Calculated properties

amorphous Ga-Zn oxide (Ga:Zn = 2:1), Ga atom (bonded to 4 O; 3.70 Å from the defect) at an O vacancy (charge +2; the missing O was bonded to 1 Ga and 2 Zn; nearest metals Ga at 1.9 Å, Zn at 2.9 Å, Ga at 2.9 Å, Zn at 3.0 Å and Zn at 3.1 Å)
functional: HSE06 on r2SCAN geometries
remark: such values missed their lab check; a learned potential made the glass
⁷¹Ga quadrupole coupling constant (C_Q): 20.4 MHz